Calculated properties

Crystal & Case & Functional & Remark & E − E$_{fluorite}$ [meV atom⁻¹] \\
\hline
Ni2In-type calcium fluoride & - & HSE06 & doubtful: it includes the strain energy of another functional's geometry & 216.6 \\
fluorite-type barium fluoride & initial symmetry C2/m & PET-MAD-S 1.6 (machine-learned potential) & - & 0.790 \\